Calculations on the (100) surface plane of monoclinic C13H14Cl2N2Zn (P21/m) (terminated by Cl (out of C2Cl) over Cl, ZnH2, 2 H, C2H2, N2H2, 2 C (out of C2Cl) and 2 H, from the bulk band edges) with r2SCAN+rVV10 yield an ionization energy of 7.96 eV.